Simulation summary

| Compound | Case | Theory | Remark | +1/0 CTL referenced to the 4H-SiC VBM [eV] |
|---|---|---|---|---|
| interstitial hydrogen near the 4H-SiC(11-20)/SiO<sub>2</sub> interface | within amorphous SiO<sub>2</sub>, 1.8 Å off interface 1, attached to 1 O in charge state q = +1, to 1 O in charge state q = -1 | HISS | one site in one model; a metastable level in HSE06; its rebonding leaves an atom further out short of a bond; the defect moves or rebonds away from this site; the H stays a proton, with its electrons on the stack's own atoms; its depth differs with its charge; the same calculation in HSE06 missed its lab check | 2.46 |